First-principles data

SnMo₄PN₂ [P-6m2] by DFT (PBEsol) => incompressibility 203 GPa
Al₂In₂PSb₃ [Pmm2] by DFT (PBEsol) => hole effective mass (harmonic mean over directions) 0.093 mₑ, Voigt–Reuss–Hill shear modulus 26.47 GPa, Young's modulus (Voigt–Reuss–Hill average) 68.17 GPa, ν (Hill average) 0.287, Vickers hardness (empirical model) 3.998 GPa